Simulation summary

crystal & symmetry & system & theory & remark & result \\
\hline
BaNiS2 (001) surface & P4/nmm, No. 129 & 8.8 Å thick film & DFT-LDA & - & average DOS within approximately ±0.2 eV of the Fermi level 0.453 states/eV per atom \\
GeNi3Si2 (001) surface & Pmmn, No. 59 & 9.5 Å thick film & GGA-PBE & - & average DOS within approximately ±0.2 eV of the Fermi level 0.298 states/eV per atom \\
gallium(III) antimonide (GaSb) & I-4m2, No. 119 & (100) surface, 8.2 Å thick film & r²SCAN+D3(BJ) & - & average DOS within approximately ±0.2 eV of the Fermi level 0.387 states/eV per atom \\
FeMoSi2 & P21, No. 4 & - & GGA-PBEsol & - & average DOS within approximately ±0.2 eV of the Fermi level 0.780 states/eV per atom; spin polarization around the Fermi energy 3.54 %; highest spin magnetic moment among all atomic sites 0.267 Bohr magnetons \\
pyrite copper disulphide (001) surface & - & 11.5 Å thick film & GGA-PBE & - & average DOS within approximately ±0.2 eV of the Fermi level 0.432 states/eV per atom \\
ZrSeTe & P3m1 & sheet, 1 layer & DFT-LDA & - & average DOS within approximately ±0.2 eV of the Fermi level 0.290 states/eV per atom \\
α-elemental gallium (010) surface & - & 7.6 Å thick film & DFT-LDA & doubtful & average DOS within approximately ±0.2 eV of the Fermi level 0.411 states/eV per atom \\
niobium monophosphide (NbP) & P-6m2, No. 187 & (11-20) surface, 6.6 Å thick film & MS2 & - & average DOS within approximately ±0.2 eV of the Fermi level 0.622 states/eV per atom \\
bct elemental tin (110) surface & I4/mmm, No. 139 & 10.3 Å thick film & GGA-PBE & doubtful & average DOS within approximately ±0.2 eV of the Fermi level 0.520 states/eV per atom \\
WC-type VN & P-6m2 & (11-20) surface, 5.4 Å film & GGA-PBEsol & - & average DOS within approximately ±0.2 eV of the Fermi level 0.765 states/eV per atom \\
NaFeAs & P4/nmm & (100) surface, 9.7 Å film & DFT-LDA & doubtful & average DOS within approximately ±0.2 eV of the Fermi level 0.977 states/eV per atom \\
NiSiV (110) surface & F-43m, No. 216 & 9.6 Å thick film & AM05 & doubtful & average DOS within approximately ±0.2 eV of the Fermi level 0.765 states/eV per atom \\
Ge3IrLa & I4mm, No. 107 & - & r²SCAN & - & average DOS within approximately ±0.2 eV of the Fermi level 0.287 states/eV per atom \\
MnP-type tungsten monophosphide (100) surface & Pnma, No. 62 & 11.4 Å thick film & GGA-PBEsol & - & average DOS within approximately ±0.2 eV of the Fermi level 0.463 states/eV per atom \\
Ga2AlAsSb2 & I-4m2 & (100) surface, 5.3 Å film & GGA-PBEsol & - & average DOS within approximately ±0.2 eV of the Fermi level 0.333 states/eV per atom \\
LaNi2P2 (100) surface & I4/mmm, No. 139 & 7.9 Å thick film & r²SCAN+rVV10 & - & average DOS within approximately ±0.2 eV of the Fermi level 0.694 states/eV per atom \\